Computed values

- MgO [Fm-3m], B on O's site, neutral, 3 unpaired electrons, 1e20 defects/cm³, 300 K, relaxation-time approximation: HSE06 (partly with r2SCAN force constants) + T-matrix and Boltzmann transport (remark: the same calculation in r2SCAN missed its lab check; leaves out scattering by the defect's spin or reorientation) frequency below which phonons contribute 50% of κL 5.7 THz, phonon MFP Λ at κ_cum/κL = 50% 41 nm
- beta-Ga2O3 [C2/m], Cd on Ga's site, octahedral Ga site, charge -1, no free-carrier scattering, 1e20 defects/cm³, 300 K, relaxation-time approximation: r2SCAN + T-matrix and Boltzmann transport (remark: this method missed its lab check on dopants that give free carriers; the defect's scattering is probably a little low) frequency below which phonons contribute 50% of κL 2.0 THz, phonon MFP Λ at κ_cum/κL = 50% 75 nm